DFT results

According to HSE06 (partly with r2SCAN force constants) + T-matrix and Boltzmann transport, P-site S in indium monophosphide (charge state +1, free-carrier scattering neglected, defect concentration 1 × 10²⁰ cm⁻³, T = 300 K, RTA) (remark: the same calculation in r2SCAN missed its lab check on dopants that give free carriers; the defect's scattering is probably a little low) has a phonon frequency (below which 50% of the heat is carried) of 1.4 THz and a phonon mean free path (below which 50% of the heat is carried) of 570 nm.

According to optB88-vdW//rev-vdW-DF2, H2 on Mo(110) (remark: the same calculation in rev-vdW-DF2 missed its lab check) has an adsorption energy (negative if bound) of -0.35 eV.

At the LDA level, Sn-substituted perovskite CaTiO3 (4 Sn on Ti sites per 8 formula units) (one SQS supercell relaxed to zero stress, P1 symmetry, pseudocubic a ≤ b ≤ c) (remark: not checked against measurements) shows a lattice constant a of 3.825 Å, a lattice constant b of 3.851 Å, a lattice constant c of 3.852 Å, a volume per formula unit of 56.71 Å³, a mean bond angle at the anions that join octahedra of 148.6 degrees and a largest deviation of a cell angle from 90° of 1.7 degrees.

According to r2SCAN, an In atom (with a share of the trapped electrons; neighbours O at 2.17, 2.19, 2.20 and 2.39 Å; nearest metal In at 2.97 Å; 1.95 Å from the defect) at an O vacancy holding one H (charge -1; as H on metal; the missing O was bonded to 3 In and 1 Zn; nearest metals In at 1.7 Å, In at 2.0 Å, In at 2.3 Å, In at 3.5 Å and In at 3.9 Å) in a-In–Ga–Zn–O with cation ratio In:Ga:Zn = 10:1:1 (remark: a learned potential made the glass; it may ionize in a larger cell; metals trap two of the electrons, and in HSE06 such forms are almost never as stable as charge +1) has a gain of s electrons in the atom's sphere (relative to the same atom without the defect) of 0.15.

According to r2SCAN+rVV10, Si substituting for Co at the coincidence interface of Si-terminated CoSi2(111) with two sheets of graphene (one antisite atom per 1.10 nm², matched at 3:7 surface cells, rotated by 10.9°, graphene strained by 0.1% and 0.1%) (remark: not checked against measurements; an idealized interface, with no sites tried inside the graphene) has a free-surface segregation energy from a substitutional site in bulk CoSi2 (negative if bound) (antisite atom on the CoSi2 fracture surface) of -1.34 eV.

According to r2SCAN+rVV10, a bilayer of H-WSTe (S-W-Te from the bottom) on MoSe2 in AbA BaB stacking (sites lettered from the bottom, anions in capitals, strained to a common lattice) (remark: not checked against measurements) has a valence band maximum relative to the vacuum above (at Γ) of -3.867 eV, a share of the valence band maximum on layer 1 from the bottom of 54 %, a share of the valence band maximum on layer 2 from the bottom of 46 %, a conduction band minimum relative to the vacuum above (at 0.56 of the way from Γ to K) of -3.063 eV, a share of the conduction band minimum on layer 1 from the bottom of 5 % and a share of the conduction band minimum on layer 2 from the bottom of 95 %.

At the r2SCAN level, a Ga atom (bonded to 4 O; 3.76 Å from the defect) at an O vacancy holding one H (charge +1; as H on metal; the missing O was bonded to 4 Ga; nearest metals Ga at 1.8 Å, Ga at 2.1 Å, Ga at 2.2 Å, Ga at 2.3 Å and Ga at 3.4 Å) in non-crystalline Ga2O3 (remark: such values missed their lab check; a learned potential made the glass) shows a quadrupole coupling C_Q of ⁷¹Ga of 23.4 MHz and a field-gradient asymmetry η of 0.33.

According to HSE06 on r2SCAN geometries, Ge (Fd-3m) with Si on 3.12% of the Ge sites (1.4×10²¹ cm⁻³) (periodic array of neutral dopants, at the undoped r2SCAN lattice, no spin-orbit coupling, conduction band edge taken at L) (remark: not checked against measurements) has a band velocity relative to the undoped band's (corrected for the array's band folding, conduction band, at the level that one electron per dopant would reach) of 0.99, a spectral weight kept by the unfolded band (conduction band, at the level that one electron per dopant would reach) of 99 %, a share of the band on Si (conduction band, at the level that one electron per dopant would reach) of 2.5 % and a share of the band on the replaced atom before doping (conduction band, at the level that one electron per dopant would reach) of 3.1 %.

According to B2GP-PLYP-D3(BJ)//ωB97X-D3(BJ), the gas-phase reaction of Pt(O2CH) with a free electron to produce Pt and the O2CH⁻ anion (remark: not checked against measurements; a ground state's spin is unsure) has a thermochemical threshold energy at 0 K of -0.47 eV.

At the transition-state theory on r2SCAN+rVV10 level, MoCl5 adsorbed on a full inhibitor layer of aniline (bound by aniline → C6H6N* + ½ H2; 4.3 per nm²), less one molecule per cell, on clean (110) surface of NiAl (cell footprint 0.92 nm²) (remark: not checked against measurements; the inhibitors move aside, over an unknown barrier; with estimated vibrations) shows a Arrhenius activation energy of molecular desorption (400 °C) of 2.51 eV, a log10 of the prefactor of molecular desorption in s⁻¹ (400 °C) of 17.8, a log10 of the rate constant of molecular desorption in s⁻¹ (250 °C) of -6.4, a log10 of the rate constant of molecular desorption in s⁻¹ (400 °C) of -1.0 and a log10 of the rate constant of molecular desorption in s⁻¹ (550 °C) of 2.4.

At the rev-vdW-DF2 level, SiH3SiH adsorbed on tetragonal MoSi2(110) with mixed Mo/Si termination shows a net Bader charge on the adsorbate of -0.37 e, a work function change on adsorption (one adsorbate per 1.25 nm²) of 0.19 eV and a highest harmonic wavenumber of the adsorbate of 2114 cm-1.

At the r2SCAN+rVV10//rev-vdW-DF2 level, the Cl-transfer step from adsorbed SiH2Cl to the Ru(0001) surface, SiH2Cl* → SiH2* + Cl* (remark: not checked against measurements) shows a reaction energy (each species adsorbed separately) of -0.59 eV.

At the scalar-relativistic PBE0 level, the Zr–Pb pair (neutral atoms, isolated) (most stable electronic state found, E = 0 for the dissociated atoms) (remark: not checked against measurements; lacks spin-orbit coupling, which matters here) shows an interaction energy (1.8 Å apart) of 11.03 eV, an interaction energy (2 Å apart) of 3.845 eV, an interaction energy (2.2 Å apart) of 0.311 eV, an interaction energy (2.4 Å apart) of -1.175 eV and an interaction energy (2.6 Å apart) of -1.934 eV.

According to PBEsol ΔSCF on r2SCAN+rVV10 geometries, a C atom (in a molecule with no bond to the surface; bonded to 2 H, N and C; one of 4 alike) of intact adsorbed SiH2(NEt2)2 on amorphous SiO2 with 4.1 OH groups/nm² (surface coverage 0.69 nm⁻²) (remark: its lab check passed, but had no case like this; one small patch, and a learned potential made the glass; the surface is metastable, as it has a lower form) has a core-level C 1s binding energy (from the vacuum level of the adsorbate-free surface, calibrated to one measured line) of 290.97 eV.

At the ωB97M-V//ωB97X-D3(BJ) level, the gas-phase dissociation TiCl3(OSiH3)⁻ → TiCl2(OSiH3) + Cl⁻ (remark: not checked against measurements; unsure, as CCSD(T) disagrees) shows a dissociation energy at 0 K of 2.85 eV.

At the HSE06 on r2SCAN+rVV10 geometries level, the AbC/AcB structure of antiparallel (AP) bilayer PtS2 (under +4% biaxial strain, stacking listed bottom to top, anions in uppercase) (remark: not checked against measurements) shows a valence band maximum relative to the vacuum above (at 0.25 of the way from Γ to K) of -6.356 eV, a share of the valence band maximum on layer 1 from the bottom of 53 %, a share of the valence band maximum on layer 2 from the bottom of 47 %, a conduction band minimum relative to the vacuum above (at 0.52 of the way from Γ to M) of -4.733 eV, a share of the conduction band minimum on layer 1 from the bottom of 42 % and a share of the conduction band minimum on layer 2 from the bottom of 58 %.